Simulation summary

La2TiCo16 [R3m]; GGA-PBE; E_form -0.09 eV/atom
trigonal NaYMn3O8 [No. 156]; PBE+U; E_form -2.19 eV/atom
monoclinic MnZn2O3 [No. 8]; DFT-LDA; cell volume per atom 11.6 Å³ per atom
orthorhombic Ba2SrSn3O9 [No. 65], same cell size and shape as Ba2SrTi3O9; GGA-PBEsol; avg. NN distance rNN 2.130 angstrom; average distance from the Sn site to its 6 nearest neighbors 1.974 angstrom
rhombohedral TiHfCSi [No. 160], at a pressure of 6 GPa; PW91; cell volume per atom 14.0 Å³ per atom
orthorhombic MnCoNi2B2 [No. 42]; GGA-PBE; net spin moment 0.48 μ_B/atom
orthorhombic ordered Zr0.5Hf0.5O2 [No. 18]; GGA-PBE; electron effective mass 1.40 m_e
PdPt3Ge4 [Pm]; PET-OMat-S (machine-learned potential); cell volume per atom 16.8 Å³ per atom
orthorhombic MnTiS2Br2 [No. 25]; DFT-LDA; net spin moment 0.62 μ_B/atom
tetragonal ordered Ba0.5Sr0.5ZrO3 [No. 123]; B3LYP; computed band-gap energy 5.18 eV
AlCl3 (aluminum chloride), two-dimensional (2D) nanosheet, isotropic in-plane strain of +2%; PBE0@PBE; computed direct gap Eg,dir 7.863 eV
Ba2AlTaO6 [P4/mmm]; TPSS; cell volume per atom 13.0 Å³ per atom